trigonal Sn5S7 (space group P-3m1), (0001) plane strained biaxially by +1.6%; r2SCAN+rVV10; out-of-plane strain ε_⊥ for the (0001) orientation: -1.928 %
triclinic C10H10FeN4O10 (space group P-1), at 1.5 gigapascals; B3LYP; magnetization M: 0.1 μB/atom
CuAlF6 (space group P-3), -0.8% biaxial strain in the (0001) plane; PBEsol+DMFT; maximum long-time d-shell magnetic moment in the paramagnetic phase: 1.805 Bohr magnetons; maximum short-time (τ = 0) d-shell moment: 1.850 Bohr magnetons
tetragonal Ba2HFBr2 (space group P-4m2); MS2; volume: 25 A^3/atom
tetragonal CaZrNb2O8 (space group I-4m2), applied [110]–[001] shear of +3%; r²SCAN; strong-absorption onset (α = 10 μm⁻¹): 4.724 eV; reflectance (589 nm): 13.54 %; refractive index at 589 nm: 2.164; optical constant k at λ = 589 nm: 0.000; refractive index at 193 nm: 2.513; optical constant k at λ = 193 nm: 1.076
kesterite CZTS, -1.2% [110] uniaxial strain; r²SCAN; calculated band-gap energy: 0.5 eV
monoclinic Mg3Nb2O8 (space group C2/m); WC (remark: doubtful: it includes the strain energy of another functional's geometry); E_f: -2.7 eV per atom
Sc2PBi (space group P63/mmc); PBEsol; E_f: -1.1 eV per atom
RbMgAgTe2 (space group I-4m2); PBEsol; bulk modulus B: 23 GPa
rhombohedral Ga5As2Sb3 (space group R3m), (0001) plane strained biaxially by +0.75%; r²SCAN; out-of-plane strain ε_⊥ for the (0001) orientation: -0.333 %
monoclinic TiSeS4 (space group P2/m), (100) plane strained biaxially by -2.4%; TASK; calculated minimum direct band gap: 1.010 eV
VHf2TaSi4 (space group Pmmm); WC; N(E) within ~0.2 eV of E_F: 0.523 states/eV per atom